First-principles data

With DFT (PBE), we obtain for the (10-10) surface of wurtzite indium(III) antimonide (16.2-Å-thick slab) an average nearest-neighbour interatomic distance of 2.850 Å, a slab thickness between the outermost nuclei of 14.15 Å and a shortest interatomic distance d_min of 2.791 Å.
Calculations on the (110) surface of Pb4PtRh (Cmme) (5.1-Å-thick slab) with DFT (PBE) yield an average nearest-neighbour interatomic distance of 2.747 Å, a slab thickness between the outermost nuclei of 4.163 Å and a shortest interatomic distance d_min of 2.619 Å.